GGA-PBEsol gives ordered Sn1.5Si0.5C in Cm, #8 an E_f of 0.56 eV/atom.